Calculated properties

Si-I, Rh<sub>Si</sub>, charge 0, spin 1/2, about C3v symmetry, nucleus: Si with 4 Si at 2.34 to 2.35 Å, 2.34 Å from the atom with the most spin, mean of 3 alike by HSE06 (remark: sensitive to the k-mesh) => Voronoi atomic spin population ρ 0.015 electrons, local p-channel spin population (PAW-sphere projection) -0.002 electrons, N<sub>d</sub>↑ − N<sub>d</sub>↓ in the atom's PAW sphere 0.004 electrons
4H-CSi, B<sub>Si</sub>–O<sub>i</sub> complex, 4H polytype, charge 0, spin 1/2, on the hexagonal site of Si, about C1 symmetry, nucleus: Si with 4 C at 1.86 to 1.91 Å, 1.86 Å from the atom with the most spin by DD-PBE0 on HSE06 geometries => Voronoi atomic spin population ρ -0.001 electrons
α-quartz O<sub>2</sub>Si, Al<sub>Si</sub>, charge +1, spin 1, about C2 symmetry, nucleus: Si with 4 O at 1.59 to 1.69 Å, 1.69 Å from the atom with the most spin, mean of 2 alike by r²SCAN on HSE06 geometries (remark: HSE06, which gave the structure, may spread the hole too far) => Voronoi atomic spin population ρ -0.014 electrons
beta-Si3N4 [P63/m], P on Si's site next to P on Si's site, charge -1, spin 1/2, about C1 symmetry, nucleus: Si with 4 N at 1.73 to 1.75 Å, 2.88 Å from the atom with the most spin by DD-PBE0 on HSE06 geometries (remark: this charge is never the stable one) => Voronoi atomic spin population ρ 0.016 electrons
monoclinic HfO2 [P21/c], interstitial Ta, charge 0, spin 1/2, about C1 symmetry, nucleus: Hf with 7 O at 2.07 to 2.30 Å and 1 Ta at 2.60 Å, 2.6 Å from the atom with the most spin by r²SCAN on HSE06 geometries => Voronoi atomic spin population ρ 0.080 electrons